DFT results

With ωB97M-V//ωB97X-D3(BJ), we obtain for the gas-phase dissociative ionization e⁻ + Pt(OH)(hfac) → Pt(hfac)⁺ + OH + 2 e⁻ (hfac: hexafluoroacetylacetonato) (remark: not checked against measurements) a thermochemical threshold Eth(0 K) of 11.59 eV.

Calculations on diffusion of the pair of substitutional S and a vacancy on Ni sites along the (011) twin boundary in MnP-type NiSi with RPBE (remark: not checked against measurements) yield a migration activation energy Ea,m parallel to [01-1] of 2.18 eV.

Calculations on O loss from WO2Cl2* to give WOCl2* and O* on the Si-terminated (112) facet of tetragonal-phase WSi2 already carrying 5.6 I adatoms per nm² (1.24 nm² of surface per periodic cell) with rev-vdW-DF2 (remark: this method missed its lab check on clean surfaces' barriers; the surface itself rearranges; the layer rearranges into a lower form than its reference; an adsorbed state may be short-lived; counts from the reactant's rearranged layer; the top may be too high, as its layer is in a higher form than the reactant's; may include a further rebuilding of the surface) yield an Ea from the adsorbed reactant of 0.73 eV.

Calculations on the reaction O-H* + Al(OiPr)3 → O-Al(OiPr)2* + iPrOH (first ligand exchange) on hydroxylated α-cristobalite SiO2(101) (single silanols, 4.9 OH/nm²) (calculated in a cell of 1.63 square nanometers) with r²SCAN+rVV10 yield a vibrational zero-point contribution to the energy barrier from the adsorbed state of -0.14 eV, a change in zero-point energy from the separated reactants to the transition state of -0.11 eV, a change in zero-point energy upon adsorption, before any reaction of 0.03 eV and a zero-point vibrational energy (ZPVE) correction to the energy of reaction, from separated reactants to separated products of 0.01 eV.